LDA predicts that the (010) face of WCu (space group #67) (slab thickness = 8.2 Å) has a specific surface energy of 2.60 J/m^2.
revPBE predicts that the (100) face of tetragonal ZrO2 (slab thickness = 5.4 Å) has a specific surface energy of 1.49 J/m^2. As measured, ZrO2 (tetragonal, P42/nmc) has a mean surface energy of 0.9 J/m² (nanostructure, surface enthalpy, nanocrystalline samples, area from XRD crystallite size, oxide melt solution calorimetry).
LDA predicts that the (100) surface of IrPdSi2 (space group Pmn21) (7.0 Å film) (remark: doubtful: it includes the strain energy of another functional's geometry) has a specific surface energy of 2.32 J/m^2.
PET-OMat-S (machine-learned potential) predicts that the (100) face of SnPb2Se2Te (space group #71) (slab thickness = 4.3 Å) has a specific surface energy of 0.15 J/m^2.
PBE gives the (11-20) face of YGa2 (space group #191) (slab thickness = 6.3 Å) a specific surface energy of 1.19 J/m^2.
PET-OMAD-S (machine-learned potential) gives the (11-20) face of ordered GaP0.5Sb0.5 (space group #160) (slab thickness = 4.1 Å) a specific surface energy of 0.48 J/m^2.
PBEsol gives the (101) face of Ir2ZnB2 (space group #139) (slab thickness = 11.5 Å) a specific surface energy of 2.57 J/m^2.
PBE predicts that the (001) face of B20 NiSi (slab thickness = 9.0 Å) has a specific surface energy of 0.84 J/m^2.